{"compound": "PdPtSb2", "space_group": "P-3m1", "system": "neutral H interstitial, 36-atom cell", "method": "DFT-r2SCAN", "density of states within about 0.4 eV of the Fermi level [states/eV per atom]": 0.456}
{"compound": "LaScPd10Ge4", "space_group": "C2/m", "method": "PET-MAD-S 1.6 (machine-learned potential)", "formation energy [eV/atom]": -0.6}
{"compound": "Ba4SnGe3O12", "space_group": "P1", "method": "DFT-PBEsol", "mean electron effective mass [m_e]": 0.52}
{"compound": "Cs2BaSn2S4", "space_group": "C2/m", "system": "(010) surface, 4.1 Å film", "method": "DFT-HSE06", "surface energy [J/m2]": 0.2}
{"compound": "V4Mo", "space_group": "R-3m", "system": "(0001) surface, 4.3 Å film", "method": "DFT (LDA)", "remark": "doubtful", "work function [eV]": 3.9}
{"compound": "La3P2S (11-20)", "space_group": "P-3m1, No. 164", "system": "4.2 Å thin film", "method": "r²SCAN+SOC", "surface energy [J/m2]": 1.1}
{"compound": "MnFe2Ni3 (110)", "space_group": "Amm2, No. 38", "system": "4.9 Å thin film", "method": "BLYP", "density of states within about 0.2 eV of the Fermi level [states/eV per atom]": 1.124, "spin polarisation near the Fermi level [%]": -55.34, "largest spin moment on one atom [μB]": 3.740}
{"compound": "WRh4Pt4", "space_group": "I4/mmm, No. 139", "method": "MACE-MPA-0 (machine-learned potential)", "shear modulus (Hill average) [GPa]": 118.2, "Young's modulus (Hill average) [GPa]": 308.5, "elastic constant C11 [GPa]": 427.9, "elastic constant C12 [GPa]": 156.6, "elastic constant C13 [GPa]": 208.0, "elastic constant C33 [GPa]": 373.2}
{"compound": "Y4ZnAl3", "space_group": "P4/mmm", "system": "Hf substituting for Y (next to 4 Al and 4 Zn), 12.5% Hf", "method": "DFT-r2SCAN", "density of states within about 0.4 eV of the Fermi level [states/eV per atom]": 0.460}
{"compound": "RbScS2 (11-20)", "space_group": "R-3m, No. 166", "system": "5.7 Å thin film", "method": "HISS", "calculated band gap [eV]": 3.0}
{"compound": "ordered Zn0.625Cd0.375S", "space_group": "Cm, No. 8", "method": "DFT-PBEsol", "volume [Å³/atom]": 21}
{"compound": "Ag3Cu2Al", "space_group": "P3m1, No. 156", "system": "neutral Al_Cu (site 2 of 2), 24-atom host supercell, chemical potentials taken from the elemental phases", "method": "WC", "remark": "doubtful: it includes the strain energy of another functional's geometry", "formation energy [eV]": -0.9}
{"compound": "FeCuO3 (0001)", "space_group": "R-3, No. 148", "system": "13.6 Å thin film", "method": "DFT-r2SCAN", "remark": "not the ground state", "mean distance to the nearest neighbour [Å]": 1.861, "distance between the film's outermost nuclei [Å]": 12.10, "shortest distance between two atoms [Å]": 1.824}
{"compound": "Nb5Si2P", "space_group": "Fmmm, No. 69", "system": "Zn_Si, 1 out of 8", "method": "DFT-r2SCAN", "density of states within about 0.4 eV of the Fermi level [states/eV per atom]": 0.443}
{"compound": "Mg2GeO4", "space_group": "Fd-3m, No. 227", "system": "Fe_Mg, 1 out of 16", "method": "DFT-PBEsol", "substitution energy [eV]": 4.0}
{"compound": "Mg8Pd2Sn3", "space_group": "Cmmm", "system": "neutral Mg vacancy (7-fold site), 26-atom cell", "method": "TM", "density of states within about 0.4 eV of the Fermi level [states/eV per atom]": 0.352}
{"compound": "Mn2Ga2Ge (10-10)", "space_group": "P-3m1, No. 164", "system": "7.1 Å thin film", "method": "DFT-r2SCAN", "remark": "doubtful", "surface energy [J/m2]": 1.2}
{"compound": "La2Rh", "space_group": "R-3m, No. 166", "method": "DFT-r2SCAN", "density of states within about 0.2 eV of the Fermi level [states/eV per atom]": 1.044, "mean Fermi velocity [10⁵ m/s]": 3.598}
{"compound": "GaAl6P2As5", "space_group": "R3m, No. 160", "system": "Sn_Al (site 6 of 6), 1 out of 18", "method": "DFT-PBEsol", "remark": "doubtful", "net spin moment of the cell [μB]": 0.351, "largest spin moment on one atom [μB]": 0.050}
{"compound": "SrScHfPt2 (100)", "space_group": "I-4m2, No. 119", "system": "6.8 Å thin film", "method": "r²SCAN+SOC", "calculated band gap [eV]": 0.0}
{"compound": "MgNi2P2 (100)", "space_group": "I4/mmm, No. 139", "system": "9.6 Å thin film", "method": "DFT-PBEsol", "remark": "doubtful", "density of states within about 0.2 eV of the Fermi level [states/eV per atom]": 0.477}
{"compound": "Fe5Pb", "space_group": "P2/m, No. 10", "method": "DFT-r2SCAN", "net magnetic moment [μB/atom]": 2.1}
{"compound": "Ti2ZnO (110)", "space_group": "Cmcm, No. 63", "system": "8.7 Å thin film", "method": "SevenNet-l3i5 (machine-learned potential)", "surface energy [J/m2]": 1.0}
{"compound": "ordered BaAgAs0.5Sb0.5", "space_group": "P-6m2, No. 187", "method": "PET-MAD-S 1.6+D3(BJ) (machine-learned potential)", "shear modulus (Hill average) [GPa]": 31.83, "Young's modulus (Hill average) [GPa]": 78.18, "elastic constant C11 [GPa]": 103.9, "elastic constant C12 [GPa]": 32.87, "elastic constant C13 [GPa]": 25.36, "elastic constant C33 [GPa]": 67.67}